Calculated properties

trigonal BaGaGeH in P3m1, (11-20) slab, thickness t = 6.5 Å by LDA -> E_vac − E_VBM 3.60 eV
orthorhombic TiMo6 in Fmmm, (100) slab, thickness t = 6.3 Å by r²SCAN -> surface energy 3.29 J/m²